cubic diamond (C), complex formed by a substitutional Mg dopant and a substitutional N dopant, energetically preferred configuration in each charge state / HSE / relaxation volume in charge state 0: 9.8 Å3 / biaxial strain coefficient of the defect formation energy ((001) plane, tensile positive), lowest value over all orientations, charge state 0: -542 meV/% / biaxial strain coefficient of the defect formation energy ((001) plane, tensile positive), highest value over all orientations, charge state 0: -490 meV/% / rate of change of the formation energy with uniaxial-stress tensile strain along [110], q = 0, lowest value over orientations: -280 meV/% / strain sensitivity of the defect formation energy under [110] uniaxial tensile stress, signed maximum over orientations (q = 0): -214 meV/%
alpha-quartz SiO2 (P3_221, trigonal), complex formed by a C dopant on an O site and an interstitial Li atom, charge 0, spin 1/2, about C1 symmetry, nucleus: Si with 3 O at 1.61 to 1.62 Å and 1 C at 1.83 Å, 1.83 Å from the atom with the most spin / PBEsol on HSE06 geometries (remark: the isotropic part lacks core polarization) / isotropic hyperfine constant a(²⁹Si): 39.8 MHz / anisotropic HF interaction constant b for ²⁹Si (defined by A∥ = a + 2b): -1.19 MHz